Computed values

Calculations on a 2D sheet of ScSnSbSe4 with DFT (LDA) (remark: doubtful) yield an E_vac − E_CBM of 4.07 eV.
Calculations on a 2D sheet of SnBiSbTe4 (+2% in-plane uniaxial strain perpendicular to the shortest lattice vector) with LAK (remark: doubtful) yield an E_vac − E_CBM of 4.23 eV.
With DFT-PBE, we obtain for a 2D sheet of Sc2Sb2S3Te2Se (remark: doubtful) an E_vac − E_CBM of 3.73 eV.
With DFT-PBE, we obtain for a 2D sheet of MoSeTe (remark: doubtful) an E_vac − E_CBM of 4.23 eV.
Calculations on a sheet of WMoS4 (+0.8% uniaxial strain along a shortest lattice vector) with revPBE yield an E_vac − E_CBM of 4.16 eV.
With DFT-r2SCAN, we obtain for a sheet of In3GaS4 (+0.5% biaxial strain in its plane) (remark: doubtful) an E_vac − E_CBM of 4.34 eV.
Calculations on a 2D sheet of WSeTe with DFT-r2SCAN (remark: doubtful) yield an E_vac − E_CBM of 4.08 eV.
Calculations on a sheet of Bi2BrICl4 (+1% biaxial strain in its plane) with RPBE (remark: doubtful) yield an E_vac − E_CBM of 4.34 eV.